Within HSE06 on r²SCAN geometries, an In atom (bonded to 5 O at 2.01 to 2.27 Å) in amorphous InGaZnO4 of low density (4.75 g/cm³) (defect-free, quenched sample 4) (remark: such values missed their lab check, which had only other elements; a learned potential made the glass) is found to have a quadrupole coupling C_Q of ¹¹⁵In of -205 MHz.